DFT results

We ran r²SCAN on Ti3W3B4 [Amm2] and found that its shortest B–B bond length is 1.84 Å, its distance between the nearest titanium and boron atoms is 2.36 Å and its distance between the nearest tungsten and boron atoms is 2.36 Å.
When Al₂NZr₃ [P4₁32, cubic] is calculated with r²SCAN, the plasma energy ħω_p is 2.04 eV, the r.m.s. Fermi speed is 2.40 ×10⁵ m/s, the λ × ρ_0 is 32.2 ×10⁻¹⁶ Ω m² and the current spin polarization is 25 %.
We ran r²SCAN on CuGa₄MnSc₂ [Amm2, orthorhombic] and found that its C11 is 168 GPa, its C12 is 86.4 GPa, its C13 is 49.0 GPa, its C22 is 175 GPa, its C23 is 43.6 GPa and its C33 is 163 GPa.
When cristobalite-type BAsO4 [I-4] is calculated with r²SCAN shifted to the HSE06 gap, the direct-transition absorption onset at α = 1 × 10⁴ cm⁻¹ is 7.30 eV, the computed E_onset − E_g is 0.44 eV, the direct-transition absorption onset at α = 10 × 10⁴ cm⁻¹ is 7.60 eV, the direct-transition absorption coefficient α(589 nm) is 0.00 per μm and the theoretical maximum power conversion efficiency of a 0.5 μm thick solar cell from direct absorption is 0.0 %.